* C24H16S2 in P21/c, at 1.5 GPa: rVV10 hole effective mass (harmonic mean over directions) 1.909 m0
* C$_6$H$_{16}$O$_4$P$_2$ in #2, at 2 gigapascals: r2SCAN+D3(BJ) (remark: doubtful) hole effective mass (harmonic mean over directions) 1.482 m0
* KSiN$_5$O$_2$ in #14: PBEsol (remark: doubtful) hole effective mass (harmonic mean over directions) 6.921 m0
* Li$_{12}$As$_2$BiP in #44, -3.6% [010] uniaxial strain: r2SCAN+D4 (remark: doubtful) hole effective mass (harmonic mean over directions) 0.448 m0
* ilmenite-type LiNbO3 in R-3, +1.5% uniaxial strain along [1-100]: PBEsol (remark: doubtful) hole effective mass (harmonic mean over directions) 1.732 m0
* Al$_4$Ga$_2$As$_5$P in #156: PBEsol hole effective mass (harmonic mean over directions) 0.206 m0, median optical transition energy 4.102 eV
* GaAsAl$_4$N$_2$P$_4$ in #8: SCAN+rVV10 hole effective mass (harmonic mean over directions) 1.046 m0
* InAlZnS$_2$Te$_2$ in #5: GLLB-SC (remark: doubtful) hole effective mass (harmonic mean over directions) 0.398 m0
* BaCaMo2O8 in I-4: SCAN (remark: doubtful) hole effective mass (harmonic mean over directions) 2.525 m0
* C5H12Cl2N2Pd in P212121, at 1.5 GPa: rVV10 (remark: doubtful) hole effective mass (harmonic mean over directions) 3.934 m0
* indium selenide chloride in #156: HSEsol (remark: doubtful) hole effective mass (harmonic mean over directions) 0.455 m0
* Ti$_2$PbBaO$_6$ in #25: TPSS (remark: doubtful) hole effective mass (harmonic mean over directions) 0.908 m0
* BaZnBiH in P3m1: PBEsol hole effective mass (harmonic mean over directions) 0.081 m0
* ordered Cs$_{1.5}$K$_{0.5}$AgP in #6: r2SCAN hole effective mass (harmonic mean over directions) 1.731 m0, modulus of rigidity (Hill average) 7.67 GPa, Young's modulus (Voigt–Reuss–Hill average) 20.43 GPa, isotropic Poisson ratio (VRH) 0.332, polycrystalline longitudinal elastic wave velocity v$_l$ 2.625 km/s
* sodium peroxide in #64: TASK hole effective mass (harmonic mean over directions) 3.186 m0
* BaSiP$_2$O$_8$ in #12: r2SCAN (remark: doubtful) hole effective mass (harmonic mean over directions) 2.066 m0
* Zn$_4$PbSSe$_4$ in #119: PBEsol hole effective mass (harmonic mean over directions) 0.735 m0
* Cd2Mg3S3Se2 in Imm2, +1.6% biaxial strain in the (010) plane, other dimensions held: optB88-vdW hole effective mass (harmonic mean over directions) 0.504 m0
* SnCd$_2$Pb$_2$Se$_5$ in #2: revTPSS hole effective mass (harmonic mean over directions) 0.380 m0
* C$_6$H$_9$N$_3$S$_2$ in #4, (001) plane strained biaxially by -1.5%: rVV10 (remark: doubtful) hole effective mass (harmonic mean over directions) 3.599 m0
* BeAs2 in C2/c: LAK hole effective mass (harmonic mean over directions) 0.220 m0
* AlNaSe$_2$ in #122: r2SCAN hole effective mass (harmonic mean over directions) 0.640 m0
* hexagonal beryllium nitride, (0001) plane strained biaxially by +1.5%: optB88-vdW hole effective mass (harmonic mean over directions) 0.809 m0, energy relative to the unstrained structure 5.184 meV per atom, average of the two in-plane principal stresses (tension taken as positive) 8.020 GPa
* C$_8$H$_6$Se$_2$ in #14, at 2 gigapascals: GLLB-SC hole effective mass (harmonic mean over directions) 2.209 m0